Simulation summary

PBEsol predicts that Pb substituting for Ga (site 2 of 2) in In3Ga2AlP6 (Cm) (1 in 6) (remark: doubtful) has a calculated maximum bandgap in the neighbourhood of the Fermi energy of 0.399 eV.